Calculated properties

ordered In0.5Al0.5P (P-4m2), hydrogen at the phosphorus position (H_P) by DD-RSH-CAM → distance from the H atom to its nearest neighbour, Al (charge +2) 1.70 Å, displacement of the H atom from the lattice site (charge +2) 0.75 Å, distance from the H atom to its nearest neighbour, Al (charge 0) 1.87 Å, displacement of the H atom from the lattice site (charge 0) 1.29 Å, distance from the H atom to its nearest neighbour, Al (charge -1) 1.76 Å, displacement of the H atom from the lattice site (charge -1) 1.19 Å